According to PBE, Be3Ti5Ta2N9 (R3m) has a formation energy of -1.40 eV/atom.

According to r²SCAN+rVV10, KMnO2 (P21/m) has a formation energy of -2.03 eV/atom.

At the r2SCAN level, BaCu2SiP3 (P4_2/mmc) shows a formation energy of -0.55 eV/atom.

At the r²SCAN+rVV10 level, U2ONS2 (P-4m2) shows a formation energy of -2.29 eV/atom.

According to PBE, SbOF (P21/m) has a formation energy of -1.69 eV/atom.

At the r²SCAN+rVV10 level, CsSnBSe3 (R3) shows a formation energy of -0.48 eV/atom.

According to r2SCAN, KAsO3 (I4_132) has a formation energy of -1.53 eV/atom.

According to r2SCAN, LaMn2SiN (Cmcm) has a formation energy of -0.88 eV/atom.

At the r2SCAN level, ScGa2 (Imma) shows a formation energy of -0.62 eV/atom.

According to r2SCAN, Na3GdO3 (P-31m) has a formation energy of -2.10 eV/atom.

At the r2SCAN level, Mg3Ni4O8 (R-3m) shows a formation energy of -1.87 eV/atom.

According to r²SCAN+U, orthorhombic perovskite NaMnF3 has a formation energy of -2.97 eV/atom.